HSE06+D3 gives Hf2ZrS3Se3 (P3m1) (P = 0.5 GPa) (remark: without LO-TO splitting) a highest Γ-point phonon frequency of 339 cm-1. rVV10 predicts that IBrCl2 (P-1) (P = 4 GPa) (remark: without LO-TO splitting) has a highest Γ-point phonon frequency of 294 cm-1. PET-OMAD-S (machine-learned potential) predicts that Ca2IrSi (Amm2) (remark: without LO-TO splitting) has a highest Γ-point phonon frequency of 403 cm-1. DFT-r2SCAN predicts that Al4PAs2Sb (R3m) (+1% uniaxial strain along [0001]) (remark: without LO-TO splitting) has a highest Γ-point phonon frequency of 427 cm-1. SOGGA gives Tl2ZrF6 (P-3m1) (P = 5 GPa) (remark: without LO-TO splitting) a highest Γ-point phonon frequency of 586 cm-1. r2SCAN+D4 gives BaSrO4 (Cmmm) (+0.5% biaxial strain in the (100) plane) (remark: without LO-TO splitting) a highest Γ-point phonon frequency of 926 cm-1. DFT-PBEsol predicts that Ni8Ga (I4/mmm) (remark: without LO-TO splitting) has a highest Γ-point phonon frequency of 276 cm-1. MACE-MPA-0 (machine-learned potential) gives Ti4Fe (I4/m) (biaxially strained by +1.6% in the (001) plane) (remark: without LO-TO splitting) a highest Γ-point phonon frequency of 221 cm-1.